When a (110)-oriented surface of Mg-Zr-Ir-In compound MgZrIrIn (F-43m) (9.3 Å thick film) is calculated with MACE-MPA-0 (machine-learned potential), the E_surf is 1.13 J m⁻².
When a (100)-oriented surface of YHOSe (P2_1/m) (20.6 Å thick film) is calculated with DFT-LDA (remark: doubtful: it includes the strain energy of another functional's geometry), the E_surf is 0.64 J m⁻².
When a (010)-oriented surface of Au-Sn compound Au3Sn2 (Fdd2) (3.5 Å thick film) is calculated with DFT (PBEsol), the E_surf is 0.74 J m⁻².
When a (001)-oriented surface of Fe-Pt compound FePt2 (I4_1/amd) (11.5 Å thick film) is calculated with PET-OMat-S (machine-learned potential), the E_surf is 2.25 J m⁻².
When a (111)-oriented surface of Co8N (cobalt nitride) (Fm-3m) (4.1 Å thick film) is calculated with PBEsol+SOC, the E_surf is 2.55 J m⁻².
We ran r2SCAN+SOC on a (001)-oriented surface of Ti3Nb2C4 (titanium niobium carbide) (C2/m) (6.5 Å thick film) (remark: doubtful: it includes the strain energy of another functional's geometry) and found that its E_surf is 2.54 J m⁻².
When a (010)-oriented surface of CuZnGaSe3 (copper zinc gallium selenide) (Cm) (4.0 Å thick film) is calculated with DFT (PBEsol), the E_surf is 0.34 J m⁻².
When a (001)-oriented surface of Cu4MnTe4 (copper manganese telluride) (I-42m) (11.8 Å thick film) is calculated with BEEF-vdW (remark: doubtful: it includes the strain energy of another functional's geometry), the E_surf is 0.40 J m⁻².
We ran r2SCAN+SOC on a (110)-oriented surface of Sc-Zr-Ru-In compound ScZrRuIn (P4mm) (9.1 Å thick film) (remark: doubtful: it includes the strain energy of another functional's geometry) and found that its E_surf is 1.59 J m⁻².
We ran r2SCAN meta-GGA on a (10-10)-oriented surface of LiSnS2 (lithium tin sulfide) (R-3m) (8.7 Å thick film) and found that its E_surf is 0.31 J m⁻².
We ran r2SCAN+SOC on a (110)-oriented surface of GaGe2Bi (I-42d) (8.5 Å thick film) and found that its E_surf is 0.67 J m⁻².
When a (10-11)-oriented surface of Ni-Sn compound Ni3Sn2 (R-3m) (17.6 Å thick film) is calculated with HISS (remark: doubtful: it includes the strain energy of another functional's geometry), the E_surf is 1.41 J m⁻².
When the (110) surface of TiW3 (Fm-3m) (8.9 Å film) is calculated with EAM (force field), the E_surf is 2.17 J m⁻².
We ran SevenNet-l3i5+D3(BJ) (machine-learned potential) on the (110) surface of Rb2KRhF6 (Fm-3m) (12.6 Å film) and found that its E_surf is 0.44 J m⁻².
We ran r2SCAN meta-GGA on a (001)-oriented surface of CaCoF4 (calcium cobalt fluoride) (I4_1/a) (8.2 Å thick film) and found that its E_surf is 0.65 J m⁻².
We ran MS-B86bl on a (110)-oriented surface of ordered Ga0.5Al0.5Bi (I-42d) (6.7 Å thick film) (remark: doubtful: it includes the strain energy of another functional's geometry) and found that its E_surf is 0.39 J m⁻².
We ran HISS on a (10-10)-oriented surface of La3AuAl3Si2 (lanthanum gold aluminum silicide) (P-62m) (6.2 Å thick film) (remark: doubtful: it includes the strain energy of another functional's geometry) and found that its E_surf is 0.98 J m⁻².
When the (110) surface of HfTaMn2 (P4/mmm) (8.7 Å film) is calculated with DFT (PBEsol), the E_surf is 2.74 J m⁻².
We ran SevenNet-0 (machine-learned potential) on a (010)-oriented surface of Sc6SiTe5 (C2/m) (18.3 Å thick film) and found that its E_surf is 0.59 J m⁻².
We ran mBEEF on a (110)-oriented surface of Hf2NiC (hafnium nickel carbide) (Cmcm) (16.4 Å thick film) (remark: doubtful: it includes the strain energy of another functional's geometry) and found that its E_surf is 2.54 J m⁻².
We ran r2SCAN+rVV10 on the (110) surface of Lu2Zr2O7 (C2/m) (5.4 Å film) (remark: doubtful: it includes the strain energy of another functional's geometry) and found that its E_surf is 1.41 J m⁻².
When a (110)-oriented surface of Ti-Ta-Mo compound Ti2TaMo3 (P4mm) (6.7 Å thick film) is calculated with r2SCAN meta-GGA, the E_surf is 2.47 J m⁻².
We ran PET-MAD-S 1.6 (machine-learned potential) on a (100)-oriented surface of Zr-Pt-Ga compound Zr2Pt2Ga (C2/c) (8.8 Å thick film) and found that its E_surf is 1.96 J m⁻².
We ran r2SCAN meta-GGA on a (010)-oriented surface of NaMn3O6 (sodium manganese oxide) (C2/m) (16.9 Å thick film) and found that its E_surf is 0.96 J m⁻².